an O vacancy holding one H in amorphous Sn-Zn oxide (Sn:Zn = 1:2) by HSE06 hybrid DFT (remark: a learned potential made the glass; not checked against measurements) → standard deviation over sites of the reaction energy per H for filling the vacancy from H2 gas, charge state 0 empty and +1 filled, Fermi level at the CBM 0.28 eV, standard deviation over sites of the reaction energy per H for filling the vacancy from H2 gas, charge state +2 empty and +1 filled, Fermi level at the CBM 0.44 eV
one H atom captured in an O vacancy in a-InWZnO_x (In:W:Zn = 3:1:2) by r2SCAN meta-GGA (remark: a learned potential made the glass; not checked against measurements) → standard deviation over sites of the reaction energy per H for filling the vacancy from H2 gas, charge state 0 empty and +1 filled, Fermi level at the CBM 0.29 eV, standard deviation over sites of the reaction energy per H for filling the vacancy from H2 gas, charge state +2 empty and +1 filled, Fermi level at the CBM 0.54 eV